Calculated properties

With DD-PBE0 on HSE06 geometries, we obtain for a Ga_Si-Fᵢ pair in 4H-SiC (4H phase, net charge -1, total spin 1/2, h site of the Si sublattice, approximate point group C1) (remark: this charge is never the stable one) a combined contribution of all carbon atoms to the net spin magnetisation of 0.84 electrons, a combined contribution of all fluorine atoms to the net spin magnetisation of 0.06 electrons, a combined contribution of all gallium atoms to the net spin magnetisation of 0.04 electrons and a combined contribution of all silicon atoms to the net spin magnetisation of 0.05 electrons.